Computed values

Formula  Symmetry  Case  Theory  Remark  Result
baddeleyite-type hafnium oxide  -  P atom occupying an O lattice site (P_O), 3-coordinate O site, mean O–Hf bond length 2.08 Å, spin-only moments 1 μB (charge 0) and 0 μB (charge -1)  r2SCAN + one-dimensional multiphonon theory with HSE06 coupling  one charge is never the lowest (negative U); the host also self-traps holes; other routes probably dominate; such values missed their lab check badly, and real capture can be far faster  direct multiphonon capture cross-section at 300 K (hole capture at charge -1) 1.5e-22 cm²
gallium nitride  -  Sn–vacancy complex (Sn_Ga–V_Ga), net magnetization 2 μB (q = 0), 1 μB (q = -1)  DD-r2SCAN + one-dimensional multiphonon theory with HSE06 coupling  from an extrapolated curve; other routes probably dominate; such values missed their lab check badly, and real capture can be far faster  direct multiphonon capture cross-section at 300 K (electron capture at charge 0) 1.2e-23 cm²; direct multiphonon capture cross-section at 300 K (hole capture at charge -1) 2.4e-19 cm²
4H-silicon carbide  P6₃mc, #186  interstitial O atom (Oᵢ), total magnetic moment 1 μB for q = -1 and 0 μB for q = -2, metastable configuration at q = -1  HSE06 + one-dimensional multiphonon theory  one charge is never the lowest (negative U); the carrier changes its orbital on the way; such values missed their lab check badly, and real capture can be far faster  direct multiphonon capture cross-section at 300 K (electron capture at charge -1) 7.2e-21 cm²; direct multiphonon capture cross-section at 150 K (electron capture at charge -1) 6.8e-22 cm²; direct multiphonon capture cross-section at 450 K (electron capture at charge -1) 3.8e-20 cm²; direct multiphonon capture coefficient at 300 K (electron capture at charge -1) 1.4e-13 cm³/s; activation energy of the capture cross-section near 300 K (electron capture at charge -1) 0.10 eV